Simulation summary

formula & space group & case & theory & remark & result \\
\hline
1T-SiTe2 & P-3m1 & Mn substituting for Si, 1 in 9 & rev-vdW-DF2 & doubtful & DOS near E$_{F}$ (about ±0.4 eV) 0.421 states/eV per atom; cell spin magnetic moment 2.53 Bohr magnetons \\
tetragonal LaVO$_{4}$ & - & Pd on the vanadium site (Pd$_{\mathrm{V}}$), site fraction 1/6 & optB88-vdW & doubtful: it includes the strain energy of another functional's geometry & energy of substitution 10.68 eV \\
Ru$_{2}$Co$_{2}$NiAl$_{5}$ & Amm2 & - & MACE-MPA-0 (machine-learned potential) & - & mean atomic volume 12.5 A^3/atom \\
Ag$_{3}$CuAl$_{3}$ & I4mm & (110) surface plane, t$_{film}$ = 10.5 Å & r2SCAN+rVV10 & - & DOS near E$_{F}$ (about ±0.2 eV) 0.242 states/eV per atom \\
La2Rh4NiAs3 & C222 & - & mBEEF & - & DOS near E$_{F}$ (about ±0.4 eV) 0.636 states/eV per atom; spin polarization near the Fermi level -15.62 %; highest spin magnetic moment among all atomic sites 0.695 Bohr magnetons \\
HfTiN & P3m1 & - & DFT-r2SCAN & - & unit-cell parameter a 3.125 Å; c lattice constant 4.965 Å \\
PtTe$_{2}$ & P-3m1 & - & DFT-r2SCAN & - & DOS near E$_{F}$ (about ±0.4 eV) 0.365 states/eV per atom \\
Zn$_{6}$S$_{5}$Se & Pm & neutral native S interstitial (S$_{\mathrm{i}}$), 24-atom host supercell & DFT-HSE06 & - & theoretical width of the largest electronic gap close to E$_{F}$ 2.421 eV; theoretical ε(lowest unoccupied) − ε(highest occupied) 2.421 eV \\
MgCd$_{2}$SeTe$_{2}$ & P3m1 & - & HSE12 & - & theoretical width of the largest electronic gap close to E$_{F}$ 1.676 eV; theoretical ε(lowest unoccupied) − ε(highest occupied) 1.676 eV \\
MnNi$_{3}$ & P6$_{3}$/mmc & Cd on the Mn site (Cd$_{\mathrm{Mn}}$), site fraction 1/6 & HSE03 & doubtful: the cells may be in different spin or electronic states, so their differences needn't come from the stated change & DOS near E$_{F}$ (about ±0.4 eV) 0.349 states/eV per atom; spin polarization near the Fermi level -39.76 %; cell spin magnetic moment 34.1 Bohr magnetons; highest spin magnetic moment among all atomic sites 4.035 Bohr magnetons \\
Sc$_{2}$TiRu$_{3}$Si$_{3}$ & Cm & - & DFT-r2SCAN & - & unit-cell parameter a 6.808 Å; lattice constant b 11.70 Å; c lattice constant 3.365 Å \\
PdAu2Sn2 & C2/c & neutral Sn-on-Pd antisite, 30-atom cell & DFT-PBEsol & - & DOS near E$_{F}$ (about ±0.4 eV) 0.356 states/eV per atom \\